crystal & symmetry & system & method & remark & result & expt. \\
\hline
MgScNiCu & F$\bar{4}$3m & - & r²SCAN & - & density of states within about 0.4 eV of the Fermi energy 0.625 states/eV per atom & - \\
Ga$_3$Al$_3$P$_4$As$_2$ & P3m1 & neutral As-on-Al antisite defect (site 1 of 3), 48-atom cell, from the pure elements & TM & doubtful: it includes the strain energy of another functional's geometry & E$_f$ 2.39 eV & - \\
GaAl3As3Sb & P3m1 & (11-20) surface, 6.1 Å film & HISS & - & theoretical minimum direct band gap 1.506 eV & - \\
BaMg$_5$Ga$_2$(100) slab & Immm & 11.2 Å film & r²SCAN & - & work function φ 3.35 eV & - \\
RhMn$_3$Te$_8$ & - & neutral Rh-on-Mn antisite defect in a sheet, 36-atom cell, from the pure elements & MACE-MPA-0 (machine-learned potential) & - & E$_f$ -0.24 eV & - \\
Be$_2$Hg$_8$Se$_6$TeS$_3$ & C2 & - & r²SCAN & - & formation energy -0.30 eV per atom & - \\
perovskite LiNiH$_3$ & - & - & r²SCAN & - & a 3.218 Å & - \\
CsGeO$_6$I & P312 & neutral interstitial Li atom, 27-atom cell, from the pure elements & LDA & doubtful: it includes the strain energy of another functional's geometry & E$_f$ -3.56 eV & - \\
Ti$_8$Ta$_2$Al$_4$C$_5$Cl & Cm & far pair & r²SCAN & - & density of states within about 0.4 eV of the Fermi energy 0.408 states/eV per atom & - \\
Ba2MgAu & P4/mmm & (110) surface, 11.4 Å film & HSE06 & doubtful: it includes the strain energy of another functional's geometry & specific surface energy 0.37 J m-2 & - \\
Hf$_2$Zr$_2$N$_3$ & P$\bar{1}$ & C incorporated on the N sublattice (next to 2 Hf and 4 Zr), 1 in 12 & r²SCAN & - & substitution energy E$_{sub}$ 1.52 eV & - \\
Li$_9$Sb$_2$As & Immm & - & mBJ & - & hole effective mass m$_h$* harmonically averaged over directions 0.373 mₑ & - \\
Ta$_2$WMn & - & (100) film, about 9 Å thick ({110} on the underlying cubic axes), with Cu for the outermost Mn & HSE12s+SOC & - & density of states within about 0.2 eV of the Fermi energy 0.554 states/eV per atom & - \\
FeAl3Si2 & Pbcn & Bi substituting for Si, 1 in 8 & HSE06 & - & substitution energy E$_{sub}$ 1.70 eV & - \\
LaPdSn & P31m & neutral Pd vacancy (next to 3 La and 6 Sn), 27-atom cell & r²SCAN & - & average outward displacement of the defect's nearest neighbors -0.030 Å; largest atomic shift in the host crystal 0.170 Å & - \\
MgZr$_2$Pt(110) slab & P4mm & 9.4 Å film & EAM (force field) & - & specific surface energy 1.41 J m-2 & - \\
RbMgIrCl$_6$(11$\bar{2}$0) slab & P312 & 6.3 Å film & HSE06 & - & theoretical bandgap 2.36 eV & - \\
CdI2-type nickel dioxide & - & - & r2SCAN+D3(BJ) & - & a 2.780 Å; c 4.351 Å & - \\
Ti2PdSi2 & P4/mbm & neutral Si vacancy, 30-atom cell & LDA & - & density of states within about 0.4 eV of the Fermi energy 0.712 states/eV per atom & - \\
W$_6$Mo(101) slab & I4/mmm & 9.4 Å film & r²SCAN & - & work function φ 4.00 eV & - \\
Rh (rhodium) & Fm$\bar{3}$m & (001) surface plane, 9.4 Å film & r²SCAN & - & work function φ 5.11 eV & Rh (Fm-3m): work function = 5.03 eV (photoelectric) \\
HfNb$_{11}$ & C2/m & neutral vacant Nb site (site 5 of 5), 36-atom cell & r2SCAN+SOC & - & density of states within about 0.4 eV of the Fermi energy 1.326 states/eV per atom & - \\
Rb$_2$Sb$_2$Al$_2$O$_7$(10$\bar{1}$0) slab & P$\bar{3}$m1 & 14.8 Å film & SevenNet-l3i5 (machine-learned potential) & - & specific surface energy 1.12 J m-2 & - \\
RhCu$_2$In & I$\bar{4}$m2 & - & MACE-MPA-0 (machine-learned potential) & - & K$_0$ 127 GPa & - \\